Simulation summary

[DFT (PBE)] ZrTi2N3 (P-3m1), (10-10) surface, 5.4 Å film: average nearest-neighbor distance = 1.957 Å, slab thickness d between the centres of the outermost atoms = 4.188 Å, min. internuclear distance = 1.922 Å
[DFT (LDA)] K3NaSe2 (P-4m2): bulk elastic modulus = 22 GPa
[DFT (PBEsol)] tetragonal Ti2CO2 (I-4m2, #119): average volume per atom = 12.5 Å³/atom
[rVV10] BAs (Fmm2), sheet, 3 layers: ionization potential (IP) = 4.74 eV
[GLLB-SC] Hf3ZrS8, sheet: directionally averaged hole effective mass (harmonic mean) = 0.305 m₀
[DFT (PBE)] Ir2GaPb (P-6m2), (11-20) surface, 5.9 Å film: average nearest-neighbor distance = 2.584 Å, slab thickness d between the centres of the outermost atoms = 4.393 Å, min. internuclear distance = 2.513 Å
[PBE+D3(BJ)] α-GaGeTe: average volume per atom = 27.6 Å³/atom
[DFT (PBEsol)] ScGaZnO4 (R3m): a = 3.269 Å, c lattice constant = 25.46 Å, crystallographic density Dx = 5.159 g/cc, average nearest-neighbor distance = 1.962 Å, min. internuclear distance = 1.888 Å
[PBE+D3(BJ)] monoclinic SbBr3 (C2/m, #12), two-dimensional crystal, 4-layer: ionization potential (IP) = 6.51 eV
[HSE06@PBE] β-GaInO3, (100)-oriented surface, t_film = 6.4 Å (remark: doubtful: the step to a band edge, which was taken from another method's bands, may not hold here): ionization potential (IP) = 8.00 eV
[DFT (PBE)] rhombohedral hafnium niobium carbide Hf3NbC4 (R-3m, #166): enthalpy of formation = -0.90 eV/atom
[PW91] ZnP2 (P41212), (001) surface, 4.6 Å film: electron affinity (EA) = 3.52 eV
[DFT (PBE)] AlNb2C MAX phase (P63/mmc, #194), biaxially strained by -0.75% in the ordered crystal's own (0001) plane: DOS within ~0.4 eV of EF = 0.362 states/eV per atom
[SevenNet-l3i5 (machine-learned potential)] Si3CGe2 (P3m1), neutral C-on-Ge antisite (site 2 of 2), 24-atom cell, from the pure elements: formation energy = -0.11 eV
[PBEsol+D3] β-Ge3N4 (remark: doubtful: it includes the strain energy of another functional's geometry): enthalpy of formation = -0.19 eV/atom [experiment: Ge3N4 (phase not stated): formation enthalpy = -65.27 kJ/mol (298 K)]
[DFT (PBEsol)] Fe-Pt compound Fe3Pt, (111)-cut slab, thickness ≈ 9 Å: work function Φ = 4.95 eV
[DFT (PBE)] tetragonal GeAlAsSe (P4/mmm, #123), (110)-oriented surface, t_film = 8.2 Å: work function Φ = 4.07 eV
[r2SCAN+D4] orthorhombic gold oxide Au2O3 (Fdd2, #43), (010)-oriented surface, t_film = 12.8 Å: ionization potential (IP) = 6.71 eV
[WC] 2H-SiC, (10-10)-oriented surface, H-passivated thin film, t = 13.3 Å (remark: doubtful: it includes the strain energy of another functional's geometry): γ (relative to bulk and molecular H2) = 0.024 J/m^2
[PET-MAD-S 1.6 (machine-learned potential)] hexagonal Cu-Cd-Sn compound Cu2CdSn (P-6m2, #187), (11-20)-oriented surface, t_film = 8.4 Å: surface energy γ = 0.93 J/m^2
[DFT (PBEsol)] triclinic Co-Ag-Cu compound Co2AgCu (P1, #1): calculated energy band gap = 0.00 eV
[PET-OMat-S+D3(BJ) (machine-learned potential)] monoclinic ordered InTe0.25Se0.5S0.25 (Pm, #6): enthalpy of formation = -0.45 eV/atom
[SCAN] zinc telluride ZnTe, (110)-oriented surface, t_film = 4.3 Å (remark: doubtful: it includes the strain energy of another functional's geometry): surface energy γ = 0.27 J/m^2 [experiment: surface energy = 0.56 J/m² ((110) face, fracture energy, fracture experiments)]
[DFT (LDA)] orthorhombic ordered Mg0.25Cd0.75O (Amm2, #38), Ag_Mg, 1/4 substitution: total spin moment ms of the cell = 0.978 μB, maximum local spin moment = 0.292 μB
[HSE06@PBE] rhombohedral CsGeI3: calculated energy band gap = 1.42 eV [experiment: band gap = 1.53 eV]
[DFT (PBE)] rhombohedral ordered Ga0.6Al0.4P0.8As0.2 (R3m, #160): directionally averaged hole effective mass (harmonic mean) = 0.227 m₀, Voigt–Reuss–Hill shear modulus = 47.43 GPa, Young's modulus (Voigt–Reuss–Hill average) = 117.8 GPa, elastic stiffness constant C11 = 147.8 GPa, elastic stiffness constant C12 = 44.80 GPa
[DFT (PBE)] cadmium telluride CdTe, (110)-oriented surface, t_film = 11.7 Å: average nearest-neighbor distance = 2.815 Å, slab thickness d between the centres of the outermost atoms = 9.733 Å, min. internuclear distance = 2.792 Å
[PBE+D3(BJ)] In3GaSe3S (P3m1), Ge substituting for In (site 2 of 3), 1 in 12 (remark: doubtful: the moment doesn't fit the electron count, so bands are partly filled on this k-mesh): total spin moment ms of the cell = 0.590 μB, maximum local spin moment = 0.061 μB
[DFT (r2SCAN)] monoclinic Pt-Cu compound PtCu2 (P21/m, #11), (100)-oriented surface, t_film = 8.9 Å: surface energy γ = 1.89 J/m^2
[DFT (LDA)] rhombohedral BiSbSeTe2 (R3m, #160), two-dimensional crystal, 2-layer (remark: doubtful): electron affinity (EA) = 4.83 eV
[DFT (PBE)] orthorhombic ordered Zr0.25Ti0.75O2 (C222, #21), Ta_Ti (site 1 of 2), 1/9 substitution: calculated maximum bandgap in the neighbourhood of the Fermi energy = 2.318 eV, calculated gap between the highest occupied and lowest unoccupied levels = 0.000 eV
[PBE+D3(BJ)] monoclinic HfSSe (C2/m, #12), two-dimensional crystal, 5-layer: directionally averaged hole effective mass (harmonic mean) = 0.176 m₀